First-principles data

K4NaCuAs2 in P63/mmc by r2SCAN+rVV10 -> number of electrons in occupied 4p states per As atom 4.7, mean energy of the filled arsenic 4p states measured from the valence band edge -1.16 eV
Sc2NiRhIn4 in Amm2 by DFT (r2SCAN) -> number of electrons in occupied 3d states per Sc atom 1.7, occupied Sc 3d band center relative to the Fermi level -1.80 eV, number of electrons in occupied 3d states per Ni atom 8.9, occupied Ni 3d band center relative to the Fermi level -1.76 eV, number of electrons in occupied 4d states per Rh atom 8.5, occupied Rh 4d band center relative to the Fermi level -2.41 eV